Computed values

Crystal  Space group  System  Method  Remark  Average distance between the defect S atom and 3 neighboring Si atoms [Å]
4H-SiC  P63mc  S on C's site next to a vacancy of C, 4H polytype, charge 0, C1 symmetry  HSE06 at r²SCAN's lattice  the structure may be metastable in r2SCAN  2.166